Calculated properties

DFT (r2SCAN) run on K2 Nb2 O12 Si3 (P213, #198) (remark: without LO-TO splitting) finished: top zone-centre optical mode = 1130 cm⁻¹
DFT (r2SCAN) run on Au2CuAl (Fm-3m) finished: width of the photon-energy interval showing hyperbolic behaviour = 0.00 eV, chroma √(a*² + b*²) = 10, L* = 79, redness (a*) = 10, b* = 1, smallest principal plasma frequency ħω_p = 9.13 eV